crystal	system	method	remark	result
a-SiO2 (4.1 OH/nm²)	reaction Mo(CO)6 → Mo(CO)5* + CO at a full inhibitor layer of bis(dimethylamino)dimethylsilane (bound by SiMe2(NMe2)2 + H* → SiC4H12N* + C2H7N; 2.1 per nm²), 1.45 nm² supercell, gas pressure 10 Pa	transition-state theory on optB88-vdW//r2SCAN+rVV10	not checked against measurements; one patch of a glass that a learned potential made; the slab has a lower form; with estimated vibrations	log10 of the net rate per site in s⁻¹ at 150 °C, ignoring competing reactions -10.7; log10 of the net rate per site in s⁻¹ at 250 °C, ignoring competing reactions -8.6; log10 of the net rate per site in s⁻¹ at 350 °C, ignoring competing reactions -7.2
a-Si3N4 slab terminated by NH2 (4.3 nm⁻²) and NH (4.3 nm⁻²)	reaction N-H* + SiCl4 → N-SiCl3* + HCl, 1.16 nm² supercell, gas pressure 10 Pa	transition-state theory on optB88-vdW//r2SCAN+rVV10	r2SCAN+rVV10 missed its lab check on sticking probabilities; includes a surface proton's move; its edge-sharing tetrahedra may be unusually reactive; one patch of a glass that a learned potential made; the adsorbed by-product has given its proton to another atom; the slab has a lower form	log10 of the net rate per site in s⁻¹ at 150 °C, ignoring competing reactions 4.2; log10 of the net rate per site in s⁻¹ at 250 °C, ignoring competing reactions 3.9; log10 of the net rate per site in s⁻¹ at 350 °C, ignoring competing reactions 3.5; log10 of the net rate per site in s⁻¹ at 450 °C, ignoring competing reactions 3.1